Computed values

Formula; Space group; Case; Theory; Result; measured
Zr3O (zirconium oxide); R-3c, No. 167; (01-12) surface plane; r²SCAN; WF 3.56 eV; -
Hf4N3 (hafnium nitride); R3m, No. 160; (10-11) surface plane; r²SCAN; "Ead of H using r²SCAN -1.51 eV; Ead of N using r²SCAN -3.56 eV; difference in adsorption energies (H minus N) at the r²SCAN level 2.054 eV"; -
Pb7CdGa16Te16Se16; C2, No. 5; -; GGA-PBEsol; bulk modulus K 30 GPa; -
RbZnScTe3 (rubidium zinc scandium telluride); Cmcm, No. 63; -; HSE; theoretical direct band gap 1.73 eV; -
Cu2BeSiTe4; I-42m; -; r²SCAN; net spin moment 0.00 μB/atom; -
SnS2 (tin sulfide); I4/mcm, No. 140; -; r²SCAN+rVV10; "crystallographic density Dx 4.55 g/cm³; formation energy with respect to competing phases 296 meV per atom; energy of cohesion 3.43 eV atom⁻¹; electronic DOS g(EF) 0.04 per eV per atom"; SnS2 (P-3m1): density 4.5 g/cm³ (288 to 298 K), cohesive energy 3.49 eV per atom (heats of formation)
Ca2Mn3O8 (calcium manganese oxide); C2/m, No. 12; -; HSE06, on the structure from r²SCAN; optical permittivity ε_opt 4.85; -
CaV(PO4)2; C2/m; -; harmonic phonons (r²SCAN+U, with PBEsol+U's Born charges); "lowest q = 0 optical phonon wavenumber at the r2SCAN+U level (negative for an unstable mode) 20 cm⁻¹; r2SCAN+U maximum zone-center phonon frequency without the nonanalytic correction 1199 cm⁻¹; minimum phonon frequency over cell-doubling q-points calculated with r2SCAN+U (negative values indicate imaginary modes) -63 cm⁻¹; wavenumber of the largest imaginary mode at the r²SCAN+U level (written as negative, 0 if absent) -63 cm⁻¹; phonon ω_max (r2SCAN+U) 1208 cm⁻¹"; -
LuTi2Ga4; I4/mmm; -; r²SCAN; "crystallographic density Dx 7.56 g/cm³; formation energy with respect to competing phases -10 meV per atom; energy of cohesion 4.16 eV atom⁻¹; electronic DOS g(EF) 0.49 per eV per atom"; -
(10-14)-oriented L11 NiCu surface; -; -; r²SCAN; WF 4.70 eV; -
intermetallic ScZnAl2; P4/mmm, No. 123; -; r²SCAN; "rigidity modulus 76 GPa; Young modulus 178 GPa"; -
intermetallic La12Ni23Rh36Be; P-6m2, No. 187; -; GGA-PBEsol; bulk modulus K 183 GPa; -